Computed values

| formula | symmetry | system | theory | remark | ρph(300 K) in the ab plane [uOhm cm] | 300 K lattice-scattering resistivity along c [uOhm cm] | electron-phonon coupling parameter | electron mean free path (EMFP) at 300 K [nm] |
|---|---|---|---|---|---|---|---|---|
| Al3NiTa2 | P63/mmc, No. 194 | under 10 GPa | DFT-PBEsol | - | 26.71 | 7.043 | 0.118 | 17.56 |
| Ca2Cu3Y | P4/mmm, No. 123 | in the Ca2YZn3 lattice | DFT-r2SCAN | - | 23.86 | 41.67 | 0.522 | 4.562 |
| Ti4PdInC2 | P-6m2 | on the lattice of Ti4CuInC2 | DFT-PBEsol | - | 40.23 | 152.7 | 0.757 | 3.655 |
| C5MoTi4 | I4/m, No. 87 | - | DFT-r2SCAN | - | 36.41 | 55.80 | 0.739 | 4.220 |
| Al4Nb2Y | I4/mmm, No. 139 | - | DFT-r2SCAN | - | 28.86 | 20.71 | 0.298 | 8.213 |
| CaPd2Sb | R-3m | on the lattice of SrPd2Sb | DFT-r2SCAN | - | 24.32 | 268.1 | 0.684 | 4.617 |
| aluminium diboride | P6/mmm, No. 191 | - | DFT-PBEsol | - | 3.797 | 3.271 | 0.424 | 29.10 |
| Ag2SrZn | R3m, No. 160 | - | DFT-r2SCAN | - | 11.56 | 43.47 | 0.454 | 9.013 |
| SrMgCu2 | R3m | on the lattice of SrMgZn2 | DFT-PBEsol | - | 10.04 | 23.22 | 0.303 | 11.93 |
| SiTiV | P4/nmm, No. 129 | - | DFT-r2SCAN | - | 24.43 | 57.41 | 0.433 | 3.935 |
| GaV2 | I4/mmm, No. 139 | in the V2Al lattice | DFT-r2SCAN | - | 20.94 | 131.4 | 0.441 | 3.800 |
| Mo2Ru4AgAl | R-3m | - | DFT-r2SCAN | doubtful | 64.11 | 42.26 | 0.252 | 10.52 |
| Nb2Pd | I4/mcm, No. 140 | - | DFT-PBEsol | doubtful | 107.4 | 82.85 | 1.166 | 1.271 |
| Y3Sc3RhSi2 | P-62m | - | DFT-PBEsol | doubtful | 337.8 | 259.8 | 0.890 | 1.021 |
| AuCd2Zn3 | R-3m, No. 166 | - | DFT-r2SCAN | - | 16.54 | 20.98 | 0.688 | 8.502 |
| BaCuGe | P-6m2, No. 187 | - | DFT-r2SCAN | - | 24.77 | 308.4 | 0.508 | 5.537 |
| Au3TaZn2 | P4/mmm, No. 123 | - | DFT-r2SCAN | - | 10.19 | 19.85 | 0.444 | 8.914 |
| AgAl2Cu3 | P3m1, No. 156 | - | DFT-r2SCAN | - | 6.819 | 5.907 | 0.313 | 15.48 |
| CoP2W | P63/mmc, No. 194 | - | DFT-r2SCAN | - | 32.30 | 20.02 | 0.461 | 4.916 |
| CSc3 | R-3c, No. 167 | in the Sc3O lattice | DFT-r2SCAN | doubtful | 250.5 | 190.0 | 0.663 | 1.002 |
| AgHf2Mo | P4/mmm, No. 123 | - | DFT-r2SCAN | - | 23.97 | 18.08 | 0.451 | 5.578 |
| B2CuTi2 | P4/mbm, No. 127 | - | DFT-r2SCAN | - | 36.55 | 77.53 | 0.579 | 3.910 |
| AgBaCdPd | R3m, No. 160 | in the BaPdAgIn lattice | DFT-PBEsol | - | 13.86 | 44.17 | 0.320 | 9.939 |
| Al2PdPt3Zr2 | P3m1, No. 156 | in the Zr2PdNi3Al2 lattice | DFT-r2SCAN | - | 15.54 | 27.20 | 0.338 | 7.594 |